According to DFT-LDA, a (110)-oriented cubic MnNiSn surface [F4̄3m] (4.1 Å thick) has a net magnetic moment μ of 1.43 μ_B/atom.
According to r²SCAN, the neutral point defect V_C (site 3 of 3) in rhombohedral Ti₃Ta₂Al₂C₃ [R3m] (40 atoms per supercell) has a density of electronic states g(E) within roughly 0.4 eV on either side of the Fermi level of 0.410 states/eV per atom.
According to HSE, a (112̄0)-oriented rhombohedral Cd₄ZnSSe₄ surface [R3m] (8.4 Å thick) has a computed minimum direct energy gap of 2.375 eV.
At the PET-MAD-S 1.6 (machine-learned potential) level, tetragonal Ta₄Ru [I4/m] shows a V/N of 17.0 A^3/atom.
According to r²SCAN, a neutral H interstitial in RuAgBi2O6 [R3] (30-atom cell) has a net spin magnetic moment per cell of 8 μB and a maximum local spin moment of 1.590 μB.
At the r²SCAN level, the point defect Bi_Te in monoclinic HgGa₂Se₂Te₂ [C2] (1 in every 10 substituted) shows a lattice constant a of 8.318 Å, a cell parameter along the b axis of 11.36 Å, a c-axis length of 5.977 Å, an average distance from the dopant site to its 3 nearest neighbors of 2.750 Å and a change in cell volume per atom of 0.397 %.
According to rVV10, N substituting for S (site 1 of 3) in Sc2Sb2S3Se3 [R3m] (1 in 12) (remark: doubtful) has an energy of substitution of 2.50 eV.
According to OFR2, the neutral point defect Mo_Ta (next to 6 Se) in orthorhombic TaMoSe₃Te [Pmm2] (24-atom supercell, referenced to the pure elements) (remark: doubtful: it includes the strain energy of another functional's geometry) has a defect formation energy of 0.52 eV.
At the r²SCAN level, the (010) surface of Hf3RhCo2 [Cmmm] (13.4 Å film) shows a surface energy γ of 1.83 J m-2.
According to HSE, monoclinic distrontium diphosphate [C2/m] has a computed largest gap near EF of 6.728 eV and a computed E_gap (HOMO-LUMO) of 6.728 eV.
At the HSEsol level, InGaS3 [Cmc21] shows a strong-absorption onset (α = 10 μm⁻¹) of 3.606 eV, a reflectance at 589 nm of 19.98 %, a 589 nm refractive index of 2.616, an absorption index k at 589 nm of 0.000, a 193 nm refractive index of 2.795 and an absorption index k at 193 nm of 1.692.
At the SCAN+rVV10 level, Pt substituting for Cu in CsCu3O2 [P-3m1] (11.1% Pt) shows a net spin magnetic moment per cell of 0.986 μB and a maximum local spin moment of 0.294 μB.
At the r2SCAN+D3(BJ)-ATM level, the neutral point defect Hgᵢ in tetragonal Pd₅HgAs [P4/mmm] (28-atom supercell, referenced to the pure elements) shows a defect formation energy of 1.73 eV.
At the HSE level, triclinic Pt₄SSe₄Te₃ [P1] shows a density of electronic states g(E) within roughly 0.4 eV on either side of the Fermi level of 0.207 states/eV per atom.
At the GGA-PBEsol level, the neutral point defect V_Cr in tetragonal LuCr₄Al₈ [I4/mmm] (26 atoms per supercell) (remark: doubtful) shows a mean radial displacement of the defect's first coordination shell (positive outward) of 0.013 Å and a maximum change in position of a host atom of 0.090 Å.
According to DFT-LDA, a (101)-oriented tetragonal Ca₅Ag₄Zn surface [P4/mmm] (14.3 Å thick) has a density of electronic states g(E) within roughly 0.2 eV on either side of the Fermi level of 0.700 states/eV per atom.
At the HSE level, a (001)-oriented tetragonal Sc₂MoO₆ surface [P4₂/mnm] (9.3 Å thick) shows a computed band gap of 3.17 eV.
According to GGA-PBEsol, the point defect F_N (site 4 of 5) in triclinic Ti₆Cr₂C₃N₅ [P1] (1 in every 10 substituted) has a density of electronic states g(E) within roughly 0.4 eV on either side of the Fermi level of 0.409 states/eV per atom, a spin polarization near EF of 0.97 %, a net spin magnetic moment per cell of 6.753 μB and a maximum local spin moment of 1.664 μB.
At the evGW@r2SCAN level, the neutral point defect V_Te (site 2 of 4) in monoclinic Mg₃Zn₅Se₄Te₄ [Pm] (32 atoms per supercell) shows a computed largest gap near EF of 2.688 eV and a computed E_gap (HOMO-LUMO) of 2.688 eV.
At the HSE level, orthorhombic Fe₂CoNi₃ [Cmmm] (remark: doubtful: it includes the strain energy of another functional's geometry) shows an E_form of -0.23 eV per atom.
According to optB86b-vdW, Nb2V4MoMn [Cmmm] has a density of electronic states g(E) within roughly 0.4 eV on either side of the Fermi level of 1.043 states/eV per atom.
According to optB86b-vdW, tetragonal KNaAuAsO₄ [I4̄] (remark: doubtful: the cell and its end members may not have kept one structure) has a formation energy referenced to the I4̄2m phases of KNa₂AsO₄ and KAu₂AsO₄ of 5.715 meV/atom.
According to r²SCAN, a (101̄0)-oriented trigonal ZrGe₂O₆ surface [P3̄1m] (12.7 Å thick) has a computed band gap of 3.40 eV.
At the HSE level, the neutral point defect Auᵢ in tetragonal YAu₂Si₂ [I4/mmm] (25-atom supercell, referenced to the pure elements) (remark: doubtful: it includes the strain energy of another functional's geometry) shows a defect formation energy of 2.52 eV.
According to GGA-PBEsol, Cd2TeSe [P-4m2] has a directionally averaged hole effective mass (harmonic mean) of 0.123 mₑ, a maximum zone-centre phonon frequency ω_max of the modelled cell of 173.9 cm-1 and a formation energy referenced to the F4̄3m phases of CdSe and CdTe of 13.64 meV/atom.
According to DD-r2SCANH, orthorhombic InAlO₃ [Cmc2₁] has a median photon energy of the optical transitions of 13.23 eV.
According to GGA-PBEsol, the point defect Hf_Sb in rhombohedral BaSb₂B₂O₇ [R32] (1 in every 8 substituted) has an energy of substitution of -2.62 eV.
According to PET-OMat-S (machine-learned potential), the neutral point defect V_Nb (site 2 of 3) in trigonal Ta₂Nb₃C₂N₃ [P3m1] (40-atom supercell, referenced to the pure elements) has a defect formation energy of 4.92 eV.
At the rVV10 level, the neutral point defect Ni_Al (8-fold site) in tetragonal Ru₂NiCuAl₂ [P4mm] (24 atoms per supercell) shows a density of electronic states g(E) within roughly 0.4 eV on either side of the Fermi level of 0.899 states/eV per atom.
At the HSE level, a (010)-oriented monoclinic CsThS₂F surface [P2₁/m] (4.2 Å thick) shows an average nearest-neighbour interatomic distance of 2.518 Å, a film thickness (nucleus to nucleus) of 3.542 Å and a smallest interatomic separation of 2.178 Å.
At the r2SCAN+SOC level, the point defect In_Sn (site 1 of 2) in orthorhombic Sn₃SiO₈ [Immm] (1 in every 9 substituted) shows a computed largest gap near EF of 2.369 eV and a computed E_gap (HOMO-LUMO) of 0.000 eV.
At the vdW-DF3-opt1 level, rhombohedral Zr₄C₃P [R3̄m] shows a density of electronic states g(E) within roughly 0.4 eV on either side of the Fermi level of 0.186 states/eV per atom.